Calculations on the (010) surface of ScSi (Cmcm) (outer planes as cut: Sc/Sc/Si/Si at depths of 0.0/2.2/2.8/4.4 Å, axes: 4.0 × 9.9 × 3.7 Å) with RPBE//rev-vdW-DF2 (remark: not checked against measurements) yield a surface energy (at mid-range chemical potentials) of 2.45 J/m². Calculations on a free-standing ZrO2 slab (parent phase: polar orthorhombic Pca21, orientation: (010), cation layers: 6) (polar c axis, coverage of 1 H2O per 27 Å² on each face) with r2SCAN+rVV10 (remark: this method missed its lab check) yield a surface energy (mean of both faces, relative to the crystal and free H2O at 0 K) of 0.94 J/m² and an energy change from the bare film (per H2O taken up, negative if favorable) of -1.935 eV. With RPBE on rescaled PBEsol geometries, we obtain for the (9 9 -2) surface of Ta (Im-3m) (unreconstructed, vicinal to (110)) (remark: not checked against measurements) a surface energy of 2.37 J/m². With r2SCAN on r2SCAN+rVV10 geometries, we obtain for a slab model of the tetragonal Hf0.5Zr0.5O2 (110) surface (P42/nmc, free-standing, 6 cation layers) (indexed on a 3.6 × 3.6 × 5.2 Å cell, Hf and Zr in alternate planes, 2×1 cell, bare, held to its symmetry) (remark: not checked against measurements; keeps its phase only while its symmetry is held) a surface energy (mean of both faces) of 1.92 J/m², an energy relative to the bulk monoclinic (P21/c) phase of 637.7 meV per cation and a magnitude of the difference between its faces' vacuum levels of 0.00 eV.